Q: What does ωB97M-V/SMD//B3LYP-D4 give for the first transition structure for scission of the Si-Ge bond of Si(GeH3)(OH)2-GeH3, a molecular model of SiGe, by the F⁻ ion in water (2 further explicit waters, etchant at 1 mol/L, associative path; at this point: Si-F forms)?
A: The WBI of the Si–Ge bond to the leaving group is 0.87, the intrinsic atomic orbital partial charge on the central silicon atom is 1.23 e, the leaving Ge atom charge (IAO) is 0.13 e and the Wiberg index for the partially formed Si-F bond is 0.22.

Q: What does ωB97M-V/SMD//B3LYP-D4 give for the reaction intermediate for oxidation of the Si-Ge bond in Si(GeH3)(OH)2-GeH3 (SiGe cluster) by aqueous H2O2 (2 further explicit waters, etchant at 1 mol/L, multistep oxidation; at this point: adduct)?
A: The WBI of the Si–Ge bond to the leaving group is 0.78, the intrinsic atomic orbital partial charge on the central silicon atom is 1.21 e and the leaving Ge atom charge (IAO) is 0.09 e.